First-principles data

## BaCoSn (space group P4/nmm)
r²SCAN+rVV10 results
ρλ along the worst axis: 107 ×10⁻¹⁶ Ω m²

## Ca₄In₃Sn (space group P4/mmm)
r2SCAN results
ρλ along the worst axis: 16.6 ×10⁻¹⁶ Ω m²